Computed values

Task: estimate the RPBE result for the (11-1) surface of Lu2Ru2Sn (C2/c).
Answer: N adsorption energy (RPBE) -0.93 eV

Q: What does RPBE give for the (11-21) surface of LaNiZn (P-62m)?
A: The N adsorption energy (RPBE) is -0.89 eV, the *N2 adsorption energy ΔE from RPBE is -0.44 eV and the DFT-RPBE adsorption energy of atomic nitrogen minus that of N2 is -0.46 eV.